Computed values

cerium rhodium antimonide CeRhSb (#216) | r²SCAN shifted to the HSE06 gap | static refractive index n(0) 4.80 | high-frequency relative permittivity 23.1 | n(589 nm) 2.37 | threshold energy for direct absorption of 1 per micrometer 0.96 eV | calculated optical absorption onset relative to Eg 0.08 eV | threshold energy for direct absorption of 10 per micrometer 1.05 eV